Simulation summary

Compound  Symmetry  System  Functional  Remark  Result
Al2O3(0001) (α phase, clean surface)  -  ordered monolayer of the phosphonic acid C11H26NO3P (R-PO(OH)2 → RPO3H* + H*, R = 11-aminoundecyl, H* on a surface anion), 5.11 molecules/nm², 1 per cell  BEEF-vdW on rev-vdW-DF2 geometries  this kind of calculation missed its lab check; such changes were mostly too negative; protons moved, so the layer isn't quite the equation's product; includes a rearrangement of the surface  Φ_coated − Φ_uncoated (step in E_vac at zero band bending) -0.18 eV
Ta(NtBu)(NEt2)3 adsorbed on bare TiN(111), ending in Ti  -  coverage 0.68 × 10¹⁴ cm⁻², molecular state  r2SCAN+rVV10  the slab's magnetism is unchecked; the slab's magnetism is probably much exaggerated; at best metastable, as a reacted form is lower in r2SCAN+rVV10  shortest bond from adsorbate Ta to surface Ti 2.89 angstrom; shortest bond from adsorbate C to surface Ti 2.48 angstrom; shortest bond from adsorbate N to surface Ti 2.18 angstrom; shortest bond from adsorbate H to surface Ti 2.07 angstrom; largest-magnitude change in Ta-N bond length on adsorption (signed) 0.239 angstrom; largest-magnitude change in C-H bond length on adsorption (signed) 0.065 angstrom
amorphous indium gallium zinc oxide with an atomic ratio of In:Ga:Zn = 2:1:2  -  Ga atom (bonded to 5 O; 3.79 Å from the defect) at an O vacancy with one H 2.3 Å away (charge -1; as H on metal; the missing O was bonded to 2 In and 1 Zn; the metals nearest to the vacant site are In at 1.6 Å, In at 1.8 Å, Zn at 2.3 Å, Zn at 2.8 Å and Zn at 3.3 Å)  r²SCAN  not checked against measurements; a learned potential made the glass; metals trap two of the electrons, and in HSE06 such forms are almost never as stable as charge +1; without the cell's charged background, about 0.2 eV higher per unit of positive charge; with the core hole its sign may differ  initial-state Ga 1s core-level shift (CLS) from the mean Ga binding energy in the defect-free film 0.06 eV; Ga 1s binding energy shift without final-state effects, relative to the same atom in the absence of the defect -0.08 eV
SiH4 adsorbed on Ru/Si-terminated CsCl-type RuSi(110) precovered with 3.1 PF3 per nm²  -  0.97 nm² surface supercell  optB88-vdW//rev-vdW-DF2  the same calculation in rev-vdW-DF2 missed its lab check on clean surfaces  binding energy to the surface (negative if bound) -1.11 eV
magnesium oxide (MgO)  -  Os atom occupying a Mg lattice site, charge +1, spin 1/2, about D4h symmetry, nucleus: Mg with 6 O at 2.07 to 2.13 Å, 3.02 Å from the atom with the most spin, mean of 4 alike  HSE06  the isotropic part lacks core polarization  ²⁵Mg isotropic hyperfine coupling constant -1.36 MHz; anisotropic ²⁵Mg hyperfine coupling constant b (A∥ = a + 2b) -0.18 MHz
the reaction cyclo[CH2CH2CHCHCH]* → CpH* + H* on Al-terminated NiAl(100)  -  -  RPBE//rev-vdW-DF2  the barrier may be too low, as DFT didn't follow the whole path  E_a from the adsorbed reactant 0.91 eV
the product complex of the gas-phase protolysis Hf(N(CH3)2)4 + HCOOH → Hf(N(CH3)2)3(HCOO) + HN(CH3)2  -  singlet  PW6B95-D3(BJ)//ωB97X-D3(BJ)  not checked against measurements  H_rel (298 K, separated reactants as zero) -184.1 kJ/mol
bulk crystalline ScF3  Pm-3m  etch reaction ScF3(s) + Hacnac(g) → ScF2(acnac)(g) + HF(g) (acnac = 4-iminopent-2-en-2-olate)  r2SCAN+rVV10  -  overall reaction energy per removed atom 3.16 eV
S-doped BAs (F-43m, 6.25% of As sites substituted, 2.3×10²¹ cm⁻³)  -  non-SOC calculation, ordered array of neutral impurities, host at its undoped r2SCAN lattice constants  r²SCAN  the same calculation in HSE06 missed its lab check  optical mass for the same number of electrons added to the frozen bands of the undoped host 0.404 m_0; unscreened intraband plasma energy ħω_p of the dopant-free host with the Fermi level rigidly shifted to the same electron density 2.79 eV
3R-MoS2  R3m  interstitial Li, with the pure elements as reservoirs  rev-vdW-DF2 with HSE06 band edges  a lower state may be missing; not checked against measurements  formation energy with the Fermi level at midgap -1.12 eV; favored charge state for the Fermi level at the gap center 1 e
SiO2 on Si0.75Ge0.25(110) strained to the silicon lattice  -  Si dangling bond (backed by three Si, a centre of the Pb family) with added O near the interface, located in Si0.75Ge0.25, interface 2 at a distance of 0.8 Å  HISS  one site in one model; one charge is only metastable; a lower structure may be missing; the passivant also bonds to other atoms; the defect moves or rebonds away from this site; a nearby site is lower; a lower state of another sort isn't counted; the same calculation in HSE06 missed its lab check  ε(0/-1) − E_VBM, Si0.75Ge0.25 1.76 eV
clean NiO(100) slab  -  reaction Ni* + 2 HCl(g) + pyridine(g) → Ni vacancy holding 2 H + NiCl2(py)(g) (py = pyridine) at a top Ni atom (originally bonded to 5 O), surface unit cell of 1.38 nm²  rev-vdW-DF2//r2SCAN+rVV10  not checked against measurements  overall reaction energy per removed atom -1.01 eV